Computed values

* trigonal Sc₄In₂O₉ (space group P3̄c1), Zr incorporated on the Sc sublattice, Wyckoff position 4d (1/3, 2/3, 0.02), most favorable growth conditions for the defect: r2SCAN with HSE06 band edges formation energy with Fermi level in mid gap -0.46 eV
* trigonal caesium hexafluorozirconate (space group P3̄m1), Ba incorporated on the Cs sublattice, growth conditions giving the lowest defect formation energy: r2SCAN with HSE06 band edges (remark: further charges may be stable) formation energy with Fermi level in mid gap -1.92 eV
* In2TiO5 (space group Pnma), Ti on In's site, site 4c at 0.17 0.25 0.74, in the growth that favours it most: r2SCAN with HSE06 band edges (remark: further charges may be stable) formation energy with Fermi level in mid gap -0.75 eV
* AgCuAl2Te4 (space group I-4), interstitial H, in the growth that favours it most: r2SCAN+rVV10 with HSE06 band edges formation energy with Fermi level in mid gap 1.45 eV
* hexagonal barium metatitanate (space group P6₃/mmc), Ba vacancy, Wyckoff position 4f (1/3, 2/3, 0.1), most favorable growth conditions for the defect: r2SCAN with HSE06 band edges (remark: The perfect crystal gains by a distortion that a defect or a carrier set off in another calculation, so it is probably unstable at 0 K, and these numbers are for the undistorted form) formation energy with Fermi level in mid gap 1.46 eV
* rhombohedral Ba₃Al₃As₅ (space group R3̄c), Al vacancy, Wyckoff 18e, fractional coordinates (0.27, 0, 0.25), defect formation energy minimized over allowed chemical potentials: r2SCAN+rVV10 with HSE06 band edges (remark: further charges may be stable) formation energy with Fermi level in mid gap 0.67 eV
* rhombohedral Lu₃ScO₆ (space group R3̄), Cl incorporated on the O sublattice, Wyckoff site 18f, x = 0.03, y = 0.21, z = 0.4, optimal growth conditions for forming this defect: r2SCAN with HSE06 band edges formation energy with Fermi level in mid gap 0.08 eV
* monoclinic ordered Ge₀.₃₁₂₅Si₀.₆₈₇₅ (space group Cm), H at an interstitial site, growth conditions giving the lowest defect formation energy: r2SCAN with HSE06 band edges formation energy with Fermi level in mid gap 2.21 eV